Simulation summary

| Compound | System | Functional | Remark | Result |
|---|---|---|---|---|
| amorphous SiO2 with 4.1 OH per nm² | reaction O-[C5H10F3Si]* + HfCl4 → O-HfCl3* + [C5H10F3Si]Cl at a full inhibitor layer of (dimethylamino)dimethyl(3,3,3-trifluoropropyl)silane (bound by SiMe2(C2H4CF3)(NMe2) + H* → SiC5H10F3* + C2H7N; 2.1 per nm²), less one molecule per cell,, 1.45 nm² cell | rev-vdW-DF2//r2SCAN+rVV10 | not checked against measurements; one patch of a glass that a learned potential made; the slab has a lower form | transition-state energy (relative to the separated reactants) 0.55 eV; activation barrier (from the adsorbed state) 1.26 eV; reaction energy (from the separated reactants to the adsorbed products) -0.57 eV; reaction energy (from the separated reactants to the separated products) -0.07 eV |
| clean copper (111) surface | reaction AlH3(NMe3) → AlH3* + NMe3* (AlH3(NMe3) = trihydrido(trimethylamine)aluminium) at a full inhibitor layer of butanethiol (bound by BuSH → C4H9S* + ½ H2; 6.1 per nm²), A = 1.48 nm² per cell | rev-vdW-DF2//r2SCAN+rVV10 | not checked against measurements; a higher saddle may lie on the way; an unconfirmed saddle; includes a rearrangement of the surface; other bonds change too; the inhibitors move aside, over an unknown barrier | transition-state energy (relative to the separated reactants) 2.14 eV; activation barrier (from the adsorbed state) 2.41 eV; shift of the transition-state energy by the inhibitor (inhibited less uninhibited surface, each at its best site) 2.91 eV |
| AlN(0001), with NH2 on three in four of the top Al atoms and NH3 on the rest, carrying the product of N-H* + MoO2(acac)2 → N-MoO(OH)(acac)2* | reaction MoO(OH)(acac)2* + H2 → MoHO(acac)2* + H2O, A = 1.00 nm² per cell | r2SCAN+rVV10 | not checked against measurements; the polar slab has an unscreened field; the precursor's own reaction is doubtful; the reference surface relaxed to a lower form | transition-state energy (relative to the separated reactants) 1.67 eV; reaction energy (from the separated reactants to the adsorbed products) 0.21 eV; reaction energy (from the separated reactants to the separated products) 0.83 eV; desorption energy of the gaseous product 0.62 eV |
| clean ruthenium (0001) surface | reaction Ru(EtCp)2 → C14H17Ru* + H* (by C-H scission; Ru(EtCp)2 = bis(ethylcyclopentadienyl)ruthenium) at a full inhibitor layer of CF3C2H4SH (bound by CF3C2H4SH → C3H4SF3* + ½ H2; 5.7 per nm²), less one molecule per cell,, A = 1.57 nm² per cell | optB88-vdW//r2SCAN+rVV10 | not checked against measurements; the reference layer relaxed to a lower form | transition-state energy (relative to the separated reactants) 0.98 eV; activation barrier (from the adsorbed state) 1.94 eV; shift of the transition-state energy by the inhibitor (inhibited less uninhibited surface, each at its best site) 2.66 eV; reaction energy (from the separated reactants to the adsorbed products) 0.55 eV |
| bare W(110) | reaction [C2H5O]* + Mo(cht)(CO)3 → [C2H5O]Mo(cht)(CO)2* + CO (Mo(cht)(CO)3 = tricarbonyl(cycloheptatriene)molybdenum) at a full inhibitor layer of ethanol (bound by EtOH → C2H5O* + ½ H2; 6.7 per nm²), 1.48 nm² cell | rev-vdW-DF2//r2SCAN+rVV10 | not checked against measurements; from a constrained structure, not a true saddle | transition-state energy (relative to the separated reactants) 4.46 eV; activation barrier (from the adsorbed state) 4.98 eV |
| pristine TiN(100) | reaction MoO2Cl2 → MoO2Cl* + Cl* at a full inhibitor layer of iodoethane (bound by EtI → C2H5* + I*; 1.7 per nm²), less one molecule per cell,, A = 1.78 nm² per cell | rev-vdW-DF2//r2SCAN+rVV10 | not checked against measurements; an unconfirmed saddle; its electronic state is in doubt | transition-state energy (relative to the separated reactants) -2.64 eV; activation barrier (from the adsorbed state) 1.23 eV; shift of the transition-state energy by the inhibitor (inhibited less uninhibited surface, each at its best site) 0.62 eV |
| amorphous HfO2 with 6.7 OH per nm² | reaction O-H* + Hf(NMe2)4 → O-Hf(NMe2)3* + HNMe2 (Hf(NMe2)4 = tetrakis(dimethylamido)hafnium) at a full inhibitor layer of octylphosphonic acid (bound by OctPO3H2 + OH* → PC8H17O3* + H* + H2O; 5.0 per nm²), 1.19 nm² cell | optB88-vdW//r2SCAN+rVV10 | not checked against measurements; from a constrained structure, not a true saddle; one patch of a glass that a learned potential made; the reference layer relaxed to a lower form | transition-state energy (relative to the separated reactants) 15.53 eV; activation barrier (from the adsorbed state) 16.37 eV; shift of the transition-state energy by the inhibitor (inhibited less uninhibited surface, each at its best site) 17.55 eV |
| bare Mo(110) | reaction [C4H9S]* + Mo(CO)6 → [C4H9S]Mo(CO)5* + CO at a full inhibitor layer of butanethiol (bound by BuSH → C4H9S* + ½ H2; 5.9 per nm²), 1.54 nm² cell | rev-vdW-DF2//r2SCAN+rVV10 | not checked against measurements; a structure isn't fully relaxed; from a constrained structure, not a true saddle | transition-state energy (relative to the separated reactants) 4.95 eV; activation barrier (from the adsorbed state) 5.26 eV |